Q: What does r2SCAN meta-GGA give for the recoil ejection of SiH from the surface of Si(100)-(2×1), with one H on each dimer atom (kick along the outward normal to the group SiH as a whole, which has 3 Si-Si bonds to the surface and whose Si lies 1.39 Å below the highest atom, 1.18 nm² cell at 0 K)?
A: The mean length of its Si-Si bonds to the surface (before the kick) is 2.38 Å, the Si-H bond length within the group (before the kick) is 1.49 Å and the total Bader charge of the group (before the kick) is -0.01 e.